First-principles data

AcF8Li2Pu (No. 82) was studied in r2SCAN+U, where its atomic volume equals 14 A^3/atom.
Within r2SCAN+rVV10, Li2PbTe4Th (No. 10) is found to have a mh* (∥ b) of 0.35 m_0, a hole mass mh at 5 degrees from [101] of 0.38 m_0 and a hole mass mh at 8 degrees from [10−1] of 3.2 m_0.
RbCa2CeCl8 (P2/m) was studied in HSE, where its calculated smallest direct gap equals 4.86 eV.
BaPt5Si2 (No. 71) was studied in r²SCAN, where its formation enthalpy equals -0.8 eV/atom.
Within r²SCAN, Li4S4Zr (No. 12) is found to have an EFG Vzz (Zr) of -4.66 ×10²¹ V/m², a Zr-site field-gradient asymmetry parameter of 0.12, a modulus of the zirconium nuclear quadrupole coupling e²Qq/h of 19.8 MHz and a highest Zr NQR frequency of 5.94 MHz.
Within r²SCAN, Ca2CrN2 (No. 12) is found to have a D(EF) of 0.16 per eV per atom.
GeSn3Te4Y8 (No. 166) was studied in r2SCAN+rVV10, where its number of 4d electrons per yttrium atom in filled states equals 2.0, its occupied Y 4d band center relative to the Fermi level equals -2.36 eV, its number of 5s electrons per tin atom in filled states equals 1.4, its occupied Sn 5s band center relative to the Fermi level equals -7.02 eV, its number of 5p electrons per tin atom in filled states equals 3.2 and its occupied Sn 5p band center relative to the Fermi level equals -1.36 eV.
Na5O6Os (No. 12) was studied in r²SCAN, where its average on-site plus induced spin moment μs per Os equals 1 Bohr magnetons.
Within r²SCAN, Al3Au2Hf2RhZr (No. 38) is found to have an imaginary dielectric function ε2 (interband only) at 3 eV of 14 and an imaginary dielectric function ε2 (interband only) at 5 eV of 9.1.
Within r2SCAN+U, Cs2F5FeKO (No. 107) is found to have a me* (DOS) of 4.7 m_0, an effective density of states in the conduction band at room temperature of 2.6e+20 cm⁻³, a spacing of the two lowest conduction bands in the spin channel of the CBM of 1.29 eV, an effective hole mass of 46 m_0, an effective hole mass for density of states calculations of 31 m_0 and an effective density of states at the valence band edge at room temperature of 4.4e+21 cm⁻³.
Cs6O7Ti2 (No. 14) was studied in r²SCAN, where its formation enthalpy equals -2.4 eV/atom.
Sr2Te4Zr (No. 55) was studied in r2SCAN+rVV10, where its electron effective mass along [001] equals 0.23 m_0, its electron effective mass me* along the a direction equals 1.9 m_0 and its electron mass parallel to the b-axis equals 7.4 m_0.